First-principles data

crystal	symmetry	case	theory	result
Ge4SiC	P3m1	-	DFT-PBE	lattice constant a 3.791 Å; lattice constant c 9.326 Å
monoclinic MoSSe	Cm, monoclinic	Mo-site vanadium (next to 2 S and 4 Se), substitution level 1/8	PBE+D3(BJ)	lattice constant a 25.23 Å; lattice constant b 3.218 Å; lattice constant c 5.569 Å; mean distance from the doped site to its 6 nearest neighbours 2.426 Å; change in volume per atom -0.836 %
hexagonal NbSSe	P6$_3$mc, hexagonal	-	PBE+D3(BJ)	lattice constant a 3.358 Å; lattice constant c 12.28 Å; density 5.651 g/cm³; mean distance to the nearest neighbour 2.505 Å; mean spacing of the layers 6.138 Å
hexagonal ZrTaB$_4$	P6/mmm, hexagonal	Zr-site Mo, substitution level 1/4	DFT-PBEsol	lattice constant a 3.105 Å; lattice constant c 6.718 Å; mean distance from the doped site to its 12 nearest neighbours 2.479 Å; change in volume per atom -1.829 %
rhombohedral RbKTl$_4$Bi$_2$	R$\bar{3}$m, rhombohedral	-	DFT-PBEsol	lattice constant a 5.686 Å; lattice constant c 27.68 Å
monoclinic Sc$_2$InGaO$_6$	Cm, monoclinic	O-site N (next to 1 Ga), substitution level 1/18	DFT-PBE	lattice constant a 11.50 Å; lattice constant b 3.230 Å; lattice constant c 7.080 Å; mean distance from the doped site to its nearest neighbour 1.882 Å; change in volume per atom 0.790 %
rhombohedral ZrTiN$_2$	R$\bar{3}$m, rhombohedral	-	DFT-PBE	lattice constant a 3.133 Å; lattice constant c 30.68 Å; density 6.384 g/cm³; mean distance to the nearest neighbour 2.203 Å; shortest distance between two atoms 2.165 Å
InGaAsSb	R3m	P substituting for As, under +1.5% of biaxial strain in the (0001) plane (on the ordered crystal's own axes), 1 in 7	DFT (LDA)	lattice constant a 4.332 Å; lattice constant c 20.89 Å; mean distance from the doped site to its 4 nearest neighbours 2.516 Å; change in volume per atom -0.345 %